{"formula": "pristine TiN(100)", "case": "reaction C12H28NSi* → CH3* + C11H25NSi* at a full inhibitor layer of (dimethylamino)dimethyl(octyl)silane (bound by SiMe2(nOct)(NMe2) → SiC12H28N* + ½ H2; 1.1 per nm²), 1.78 nm² periodic slab model", "xc": "optB88-vdW//r2SCAN+rVV10", "remark": "r2SCAN+rVV10 missed its lab check on layers' densities and losses; the products may lie far above their lowest places", "reaction energy excluding product desorption [eV]": 1.86}
{"formula": "hydroxylated monoclinic HfO2(-111), with 2.3 terminal OH and 2.3 bridging OH per nm²", "case": "reaction O-[C3H9Si]* + HfCl4 → O-HfCl3* + [C3H9Si]Cl at a full inhibitor layer of (dimethylamino)trimethylsilane (bound by SiMe3(NMe2) + H* → SiC3H9* + C2H7N; 3.1 per nm²), 1.31 nm² cell, gas at 10 Pa", "xc": "transition-state theory on HSE06-D3(BJ)//r2SCAN+rVV10", "remark": "not checked against measurements; a higher saddle may lie on the way; with estimated vibrations", "Arrhenius activation energy referenced to the adsorbed state at 250 °C [eV]": 2.28, "log k (base 10, k in s⁻¹) for the surface reaction from the adsorbed state at 250 °C": -10.8, "log10 of the reaction probability at 250 °C": -24.0}
{"formula": "hydroxylated rutile SnO2(110), with 4.7 terminal OH and 4.7 bridging OH per nm²", "case": "reaction O-H* + HfCl4 → O-HfCl3* + HCl at a full inhibitor layer of (dimethylamino)trimethylsilane (bound by SiMe3(NMe2) + H* → SiC3H9* + C2H7N; 2.3 per nm²), 1.29 nm² cell", "xc": "optB88-vdW//r2SCAN+rVV10", "remark": "not checked against measurements; sensitive to the slab's thickness", "overall reaction energy, separated reactants to separated products [eV]": 0.29}
{"formula": "amorphous SiO2 surface with an OH density of 4.1 nm⁻²", "case": "reaction O-[C10H23Si]* + HfCp(NMe2)3 → O-Hf(C5H5)(NMe2)2* + [C10H23Si]NMe2 (HfCp(NMe2)3 = (cyclopentadienyl)tris(dimethylamido)hafnium) at a full inhibitor layer of (dimethylamino)dimethyl(octyl)silane (bound by SiMe2(nOct)(NMe2) + H* → SiC10H23* + C2H7N; 2.8 per nm²), less one molecule per cell,, cell footprint 1.45 nm², gas pressure set to 10 Pa", "xc": "transition-state theory on HSE06-D3(BJ)//r2SCAN+rVV10", "remark": "not checked against measurements; one patch of a glass that a learned potential made; the reference layer relaxed to a lower form; the slab has a lower form; with estimated vibrations", "log₁₀ of the net reaction rate per surface site (s⁻¹) at 150 °C, side reactions ignored": -32.8, "log₁₀ of the net reaction rate per surface site (s⁻¹) at 250 °C, side reactions ignored": -27.7, "log₁₀ of the net reaction rate per surface site (s⁻¹) at 350 °C, side reactions ignored": -24.2}